## W$_{2}$MoS$_{3}$Te$_{3}$, two-dimensional crystal
PET-OMAD-S (machine-learned potential) results
remark: doubtful: the cell and its end members may not have kept one structure
mixing energy relative to isostructural WSTe and MoSTe sheets: -2.150 meV/atom